DFT results

According to LDA, the (11-20) surface of Sn2GePb (P3m1) (4.5 Å film) has an electron affinity χ of 4.41 eV.

At the HSE06@PBE level, the (11-20) surface of Pb2SeTe (R-3m) (9.0 Å film) shows an ionization energy of 5.10 eV.